{"formula": "ZnVO3", "sg": "P-1, triclinic", "case": "(001)-oriented surface, thickness t = 19.9 Å", "xc": "HSE06", "largest local magnetic moment (spin contribution) [μB]": 0.802}
{"formula": "VMo4", "sg": "C2/m, monoclinic", "case": "(010)-oriented surface, thickness t = 6.6 Å", "xc": "HSEsol+SOC", "calculated energy band gap [eV]": 0.00}
{"formula": "La5SnGe2", "sg": "Fmmm, orthorhombic", "case": "neutral v_Sn, 32-site supercell", "xc": "HSE06", "D(E) averaged from about 0.4 eV below to about 0.4 eV above E_F [states/eV per atom]": 0.899}
{"formula": "RuB2", "sg": "Pmmn", "case": "(100) surface, 5.7 Å film", "xc": "PBEsol", "vacuum work function [eV]": 5.14}
{"formula": "Sc3InS6", "sg": "R3", "case": "Sb substituting for S (site 2 of 2), 1 in 24", "xc": "TASK", "total spin magnetic moment of the cell [μB]": 1, "largest local magnetic moment (spin contribution) [μB]": 0.335}
{"formula": "Pd2Cu7", "sg": "P-31m, trigonal", "case": "(11-20)-oriented surface, thickness t = 9.0 Å", "xc": "HISS", "vacuum work function [eV]": 4.54}
{"formula": "MgLaPd2Al", "sg": "P4/nmm, tetragonal", "case": "(100)-oriented surface, thickness t = 10.7 Å", "xc": "HISS", "D(E) averaged from about 0.2 eV below to about 0.2 eV above E_F [states/eV per atom]": 0.462}
{"formula": "SnGe7Se3Te5", "sg": "Pm, monoclinic", "xc": "HSE06", "calculated maximum bandgap in the neighbourhood of the Fermi energy [eV]": 0.412, "calculated highest occupied to lowest unoccupied eigenvalue gap [eV]": 0.412}